According to DD-PBE0 on HSE06 geometries, a Cu substitutional on Ti in anatase (titanium dioxide) (charge +2, spin 5/2, about Cs symmetry, nucleus: O with 1 Cu at 1.96 Å and 2 Ti at 2.10 to 2.32 Å, 1.96 Å from the atom with the most spin) (remark: a lower, rearranged state exists) has an isotropic ¹⁷O hyperfine coupling a of -18.3 MHz, an axial ¹⁷O hyperfine coupling b (A∥ = a + 2b) of -23.6 MHz, a quadrupole coupling eQVzz/h of ¹⁷O of -12.9 MHz and a net spin on the atom (in its Voronoi cell) of 1.004 electrons.
According to binary-encounter-Bethe (BEB) theory on Hartree-Fock orbitals with an ωB97M-V threshold, gaseous AlMe2(GeH3) (name: (germyl)dimethylaluminium) (remark: not checked against measurements) has a peak total electron-impact ionization cross section of 14.0 Å² and an electron energy at the peak of the ionization cross section of 62 eV.
According to optB88-vdW//rev-vdW-DF2, a (201)-oriented surface of iridium monosilicide (Pnma) (outer planes as cut: Ir/IrSi/IrSi/Ir at depths of 0.0/0.2/1.2/1.5 Å, axes: 5.6 × 3.3 × 6.3 Å) (remark: not checked against measurements) has a surface energy (at mid-range chemical potentials) of 2.69 J/m².
At the harmonic transition-state theory on RPBE//rev-vdW-DF2 level, the reaction Mo(CH3C(CH2)(CH3)N)* → Mo* + CH3C(CH2)(CH3)N* on Si-terminated hexagonal MoSi2(10-11) (remark: the saddle has no imaginary mode on a rigid slab; the surface itself rearranges; the barrier may be too low, as DFT didn't follow the whole path; a much lower path may exist) shows a log10 of the forward rate constant in s⁻¹ (200 °C) of -6.7, a log10 of the forward rate constant in s⁻¹ (300 °C) of -3.4, a log10 of the forward rate constant in s⁻¹ (400 °C) of -1.1 and a log10 of the backward rate constant in s⁻¹ (300 °C, per site at unit coverages) of 5.8.